Simulation summary

With revTPSS, we obtain for tetragonal Hf2TiZrO8 (space group I-4, #82) (remark: doubtful: it includes the strain energy of another functional's geometry) an energy of mixing from Hf3ZrO8 and Ti3ZrO8 in the I-42m structure of -21.87 meV/atom.